compound, symmetry, case, functional, remark, dipolar hyperfine coupling constant of ¹⁸¹Ta (T in A∥ = a_iso + 2T) [MHz]
monoclinic hafnium(IV) oxide, -, "complex of calcium incorporated on the hafnium sublattice and tantalum incorporated on the hafnium sublattice, charge 0, spin 1/2, about C1 symmetry, nucleus: Ta with 7 O at 1.87 to 2.24 Å, part of the defect, 3.85 Å from the atom with the most spin", DD-PBE0 on HSE06 geometries, transition-metal guests' couplings missed their lab check; this charge is never the stable one; the isotropic part lacks core polarization, 0.11
rutile SnO2, P42/mnm, "Ta on Sn's site next to Zn on Sn's site, charge 0, spin 1/2, about Cs symmetry, nucleus: Ta with 6 O at 1.86 to 2.09 Å, part of the defect, 4.92 Å from the atom with the most spin", r2SCAN on HSE06 geometries, transition-metal guests' couplings missed their lab check; the isotropic part lacks core polarization; in a test radical the isotropic part was over 25% off the all-electron value, 0.07
4H-carborundum, "P6_3mc, #186", "tantalum incorporated on the silicon sublattice, 4H polytype, charge -1, spin 1, on the quasi-cubic site of Si, about C3v symmetry, nucleus: Ta with 5 C at 2.07 to 2.77 Å, part of the defect and with the most spin", HSE06, "transition-metal guests' couplings missed their lab check; the orbital term is left out, and may be large; the isotropic part lacks core polarization; in a test radical the isotropic part was over 25% off the all-electron value", 14.3